Simulation summary

## uncovered monoclinic HfO2 (-111), etch step CH3F(g) → CH3 (on 1 O) + F (on 1 Hf) (CH3F breaking its C-F bond), 1.31 nm² cell
RPBE//r²SCAN+rVV10 results
remark: not checked against measurements
binding energy of the reactant on the surface before reaction (negative if bound): -0.12 eV
reaction energy referenced to the separated reactants: -1.29 eV

## amorphous SiO2 with 4.1 OH per nm², etch step (*O)SiCl3 + HF(g) → *OH + SiCl3F(g) (HF breaking the last Si-O back bond; once the site has reacted with 2 HCl), at the Si that starts bonded to O at 1.61, Cl at 2.01, Cl at 2.03 and Cl at 2.04 Å, whose 1.61 Å bond breaks, 1.45 nm² cell
rev-vdW-DF2//r²SCAN+rVV10 results
remark: not checked against measurements; one patch of a glass that a learned potential made; one site of one small amorphous model; the surface is metastable, as it has a lower form
initial-state adsorption energy Ead (negative for binding): -0.59 eV
energy of the separated products relative to the separated reactants: -0.08 eV
ΔE_rxn (separated reactants → separated products, best site found): -0.26 eV
reaction energy before product desorption (relative to isolated reactants): -0.35 eV

## otherwise hydrogen-terminated 4H-SiC(0001) surface with steps one bilayer high, reaction C3H8(g) → CH(CH3)2* + H* (dissociative adsorption; CH(CH3)2 goes to the Si atom and H to the C atom) at an atom of a step's edge and the lower terrace's nearest (bare C and bare Si), 2.62 nm² cell
r²SCAN+rVV10 results
remark: not checked against measurements
pre-reaction adsorption energy, negative when bound: -0.31 eV
energy of reaction, from isolated reactants to product: -2.27 eV

## Ge(110) with a monolayer of H (one on each outermost Ge atom), etch step (*Ge)(*GeH)2GeH + HF(g) → (*Ge)(*GeH)GeHF + *GeH2 (HF breaking the Ge-Ge chain bond), 1.36 nm² cell
HSE06-D3(BJ)//r²SCAN+rVV10 results
remark: not checked against measurements
initial-state adsorption energy Ead (negative for binding): -0.15 eV
ΔE_rxn from isolated reactants to product: 0.70 eV

## bare wz-ZnO(10-10) slab, etch step CHF3(g) → CHF2 (on 1 O) + F (on 2 Zn) (CHF3 breaking its C-F bond), 1.34 nm² cell
rev-vdW-DF2//r²SCAN+rVV10 results
remark: not checked against measurements
initial-state adsorption energy Ead (negative for binding): -0.43 eV
ΔE_rxn from isolated reactants to product: -0.91 eV

## H-covered Si(110), reaction Ge2H6(g) + H* → GeH3* + GeH4(g) (exchange with a surface group; the molecule's Ge atom gives one of its own H atoms to the leaving group, and takes the surface's) at a surface Si atom, 1.25 nm² cell
r²SCAN+rVV10 results
remark: not checked against measurements
pre-reaction adsorption energy, negative when bound: -0.23 eV
overall reaction energy, from separated reactants to separated products: -0.06 eV
energy of the adsorbed products relative to the separated reactants, before desorption: -0.22 eV
energy cost of desorbing the gaseous product from the surface: 0.16 eV

## (0001) surface of β-Si3N4 covered by 6.0 NH2 and 6.0 NH per nm², reaction N-H* + Hf(NEt2)4 → N-Hf(NEt2)3* + HNEt2 (first ligand exchange), 1.50 nm² cell
ωB97M-V//r²SCAN+rVV10 results
remark: not checked against measurements
pre-reaction adsorption energy, negative when bound: -1.08 eV
overall reaction energy, from separated reactants to separated products: -0.67 eV
reaction energy from separated reactants to separated products, best site found: -0.85 eV
energy of the adsorbed products relative to the separated reactants, before desorption: -0.20 eV

## (110) face of tungsten with 0.5 monolayer of atomic oxygen in a (2×1) superstructure on threefold-coordinated hollow sites, reaction HfCl4 → HfCl3* + Cl* (dissociative adsorption), 1.13 nm² cell
r²SCAN+rVV10 results
remark: not checked against measurements
pre-reaction adsorption energy, negative when bound: -2.17 eV
energy of reaction, from isolated reactants to product: -2.35 eV
reaction energy at the most stable site found, from separated reactants to product: -2.55 eV

## (11-20) surface of α-AlF3, ligand transfer F* + TiCl4 → Cl* + TiFCl3, which hands Cl to a top Al atom (originally bonded to 5 F), 1.39 nm² cell
rev-vdW-DF2//r²SCAN+rVV10 results
remark: not checked against measurements; a ligand has nearly transferred in the adsorbed state
binding energy of the reactant on the surface before reaction (negative if bound): -1.24 eV

## CaF2(111), ligand transfer F* + Si(CH3)4 → CH3* + SiF(CH3)3, which hands CH3 to a top Ca atom (originally bonded to 7 F), 1.52 nm² cell
HSE06-D3(BJ)//r²SCAN+rVV10 results
remark: not checked against measurements
binding energy of the reactant on the surface before reaction (negative if bound): -0.47 eV
net reaction energy including product desorption, relative to the separated reactants: 1.50 eV
ΔE from separated reactants to adsorbed products, prior to desorption: 0.94 eV
desorption energy of the gaseous reaction product: 0.56 eV

## clean α-MoO3(010), ligand transfer O* + Hacnac → O-H* + acnac* (acnac = 4-iminopent-2-en-2-olate), which hands acnac to a top Mo atom (originally bonded to 6 O), 1.29 nm² cell
RPBE//r²SCAN+rVV10 results
remark: not checked against measurements; its electronic state is in doubt; the slab may be too thin
binding energy of the reactant on the surface before reaction (negative if bound): -0.03 eV

## LaF3(0001), ligand transfer F* + SiCl4 → Cl* + SiFCl3, which hands Cl to a top La atom (originally bonded to 9 F), 1.33 nm² cell
rev-vdW-DF2//r²SCAN+rVV10 results
remark: not checked against measurements; other bonds change too
binding energy of the reactant on the surface before reaction (negative if bound): -0.42 eV
net reaction energy including product desorption, relative to the separated reactants: -0.58 eV
ΔE from separated reactants to adsorbed products, prior to desorption: -1.08 eV
desorption energy of the gaseous reaction product: 0.50 eV

## Si0.5Ge0.5(100)-(2×1), with one H on each dimer atom, etch step (*Ge)(*GeH)(*Si)SiH + HCl(g) → (*Ge)(*GeH)(*Si)SiCl + H2(g) (HCl replacing H), at a site where one Si atom starts bonded to H at 1.49, Si at 2.36, Ge at 2.40, Ge at 2.45 Å, 1.22 nm² cell
HSE06-D3(BJ)//r²SCAN+rVV10 results
remark: not checked against measurements; one random arrangement of the alloy
binding energy of the reactant on the surface before reaction (negative if bound): -0.22 eV
net reaction energy including product desorption, relative to the separated reactants: -0.83 eV
ΔE from separated reactants to adsorbed products, prior to desorption: -0.89 eV
desorption energy of the gaseous reaction product: 0.06 eV

## bare α-Al2O3(0001), reaction SiMe3(NMe2) → SiMe3* + NMe2* (dissociative adsorption), 1.37 nm² cell
r²SCAN+rVV10 results
remark: not checked against measurements
pre-reaction adsorption energy, negative when bound: -2.36 eV
energy of reaction, from isolated reactants to product: -1.35 eV
reaction energy at the most stable site found, from separated reactants to product: -1.40 eV

## hydroxylated rutile SnO2(110), with 4.7 terminal OH and 4.7 bridging OH per nm², reaction OH* + MeSO3H → O3SMe* + H2O (surface group's replacement), 1.29 nm² cell
r²SCAN+rVV10 results
remark: not checked against measurements; sensitive to the slab's thickness
pre-reaction adsorption energy, negative when bound: -0.90 eV
overall reaction energy, from separated reactants to separated products: -0.60 eV
reaction energy from separated reactants to separated products, best site found: -0.71 eV
energy of the adsorbed products relative to the separated reactants, before desorption: -1.26 eV
energy cost of desorbing the gaseous product from the surface: 0.66 eV